Calculated properties

A surface Mo atom (bonded to 10 Mo, and to C and O of the adsorbate; level with the adsorbate-free surface's top heavy atom; one of 2 alike) beside intact adsorbed CoCp(CO)2 on uncovered (110) face of molybdenum (at a coverage of 0.89/nm²) was studied in r2SCAN on r2SCAN+rVV10 geometries, where its initial-state Bader charge of Mo (no core hole) equals 0.33 e and its Bader charge of Mo with the core hole (hole charge included) equals -0.12 e.